Computed values

Hf2IrCu (#225) / DFT (r2SCAN) / formation energy: -0.60 eV/atom
InSc2Al2N5 (#44) / PET-OMAD-S (machine-learned potential) / formation energy: -1.24 eV/atom
InGa2Sb3 (#21) / hybrid DFT (HSE06) (remark: doubtful: it includes the strain energy of another functional's geometry) / formation energy: -0.23 eV/atom
InB3P2Sb2 (#115) / r2SCAN+SOC / formation energy: 0.16 eV/atom
CuAlGaS3Br (Cm) / PET-MAD-S 1.6 (machine-learned potential) / formation energy: -0.97 eV/atom
ordered W0.5Mo0.5C (#38) / hybrid DFT (HSE06) (remark: doubtful: it includes the strain energy of another functional's geometry) / formation energy: -0.20 eV/atom
Zn2SnGeN4 (#82) / WC / formation energy: -0.16 eV/atom
Nb2W3Co4 (#164) / DFT (r2SCAN) / formation energy: 0.09 eV/atom
BaHfSb2O8 (C2/m) / DFT-PBEsol (remark: doubtful: two programs disagree under PBEsol) / formation energy: -2.09 eV/atom
ZnCdSn2Sb4 (#82) / PET-OMat-S (machine-learned potential) / formation energy: -0.04 eV/atom
Sr2CAs2BrI (#8) / DFT-PBEsol / formation energy: -0.82 eV/atom
Zr3SeS (#63) / PET-OMat-S (machine-learned potential) / formation energy: -1.12 eV/atom